{"compound": "Zr4Co7Ge6", "space_group": "Im-3m", "system": "+3% uniaxial strain along [001], other dimensions held", "method": "PBE", "average distance from each atom to its closest neighbor [angstrom]": 2.528, "minimum distance from Ge to its nearest neighbors [angstrom]": 2.432, "maximum distance from Ge to its first-shell neighbors [angstrom]": 2.892}
{"compound": "orthorhombic CrMoN2", "space_group": "Pmm2", "method": "PBEsol", "B0 [GPa]": 374}